Calculated properties

crystal; symmetry; method; ρ_calc [g/cm³]; decomposition energy (negative if stable) [meV per atom]; E_coh [eV per atom]; DOS at the Fermi level [per eV per atom]
ZrPb2; No. 140; r2SCAN; 9.90; 69; 3.93; 0.38